DFT results

According to r²SCAN, Rb2Ag2HfSe4 (space group #21) (on the lattice of Rb2Ag2HfS4) has an incompressibility of 38 GPa.

According to GAM, PbGeS2 (space group #123) has an incompressibility of 48 GPa.

According to PET-MAD-S 1.6 (machine-learned potential), Cd5Cu3 (space group #107) has an incompressibility of 79 GPa.

At the PET-OMAD-S (machine-learned potential) level, BaSrAgBi (space group F-43m) shows an incompressibility of 32 GPa.

According to r²SCAN, K4IrS4 (space group #12) (remark: not the ground state) has an incompressibility of 22 GPa.

At the MACE-MPA-0 (machine-learned potential) level, Ni3In (space group P63/mmc) shows an incompressibility of 151 GPa.

At the PET-OMAD-S (machine-learned potential) level, ordered CuInSeTe0.5S0.5 (space group #1) shows an incompressibility of 59 GPa.

According to r²SCAN, Al8Pb (space group I4/mmm) (on the lattice of Al8Ge) has an incompressibility of 114 GPa.

At the PET-OMAD-S (machine-learned potential) level, ordered Cd0.375Zn0.625S0.5Se0.5 (space group #156) shows an incompressibility of 62 GPa.

At the SevenNet-l3i5 (machine-learned potential) level, W8SiC3 (space group #166) shows an incompressibility of 289 GPa.

According to SevenNet-0 (machine-learned potential), Mg3LuTi2N3O3 (space group #12) has an incompressibility of 200 GPa.

According to GGA-PBEsol, Ga2TaBiO8 (space group #65) (at 6 GPa) has an incompressibility of 223 GPa.

At the GGA-PBEsol level, Ba2SnTe3 (space group #164) shows an incompressibility of 36 GPa.

According to PET-MAD-S 1.6+D3(BJ) (machine-learned potential), CaBeP2Te3Se3 (space group #1) has an incompressibility of 19 GPa.

According to r²SCAN, Fe3Pt8 (space group #12) has an incompressibility of 239 GPa.

According to r²SCAN, BaTiP2 (space group R-3m) has an incompressibility of 74 GPa.

According to r²SCAN, Ir2B3 (space group #194) (on the lattice of Co2B3) has an incompressibility of 767 GPa.

At the SevenNet-l3i5 (machine-learned potential) level, NiIr2Cu3 (space group #47) shows an incompressibility of 185 GPa.

At the GGA-PBEsol level, MgCdCu3Sn (space group #186) shows an incompressibility of 98 GPa.

According to SevenNet-0 (machine-learned potential), Nb6GaPb (space group #200) has an incompressibility of 171 GPa.

At the r²SCAN level, CaGeTe2 (space group P4/mmm) shows an incompressibility of 45 GPa.

At the SevenNet-0 (machine-learned potential) level, Ti2FeCoSb2 (space group #160) shows an incompressibility of 118 GPa.

At the PET-OMat-S (machine-learned potential) level, Nb6Mo (space group #12) shows an incompressibility of 180 GPa.

At the PET-OMat-S (machine-learned potential) level, Ba2CoNiN2 (space group #47) shows an incompressibility of 91 GPa.